{"compound": "AlW2", "space_group": "Fmmm, No. 69", "method": "DFT (PBE)", "ΔEf [eV per atom]": 0.02}
{"compound": "In2TeSe", "system": "nanosheet, parallel bilayer, Se-on-Te stacking", "method": "hybrid DFT (HSE06)", "remark": "doubtful", "electron affinity χ [eV]": 3.88}
{"compound": "InScSTe2", "system": "nanosheet, parallel bilayer, S-on-Te stacking", "method": "PBE+D3(BJ)", "binding energy per unit area between the two layers [J/m2]": 0.245}
{"compound": "ZrWSSe3", "space_group": "P-3m1, No. 164", "system": "2/2 superlattice", "method": "optB88-vdW", "mean density of states in a window of roughly ±0.4 eV centred on EF [states/eV per atom]": 0.233}